Formula	Space group	Case	Method	Result
Ti3Nb2CN4	I4mm	neutral Ti vacancy (site 3 of 3), 50-atom cell	DFT-HSE06	mean density of states in a window of roughly ±0.4 eV centred on EF 0.284 states/eV per atom
Rh3Cu7	C2/m	(110) surface plane, film thickness 14.1 Å	WC	mean density of states in a window of roughly ±0.2 eV centred on EF 1.015 states/eV per atom